crystal  space group  functional  remark  maximum zone-center phonon frequency (no LO-TO splitting) [cm-1]
RbLaCl$_{4}$  R-3m  PBE  without LO-TO splitting  232
SrMgCuSb$_{2}$  P3m1  PET-OMAD-S (machine-learned potential)  without LO-TO splitting  273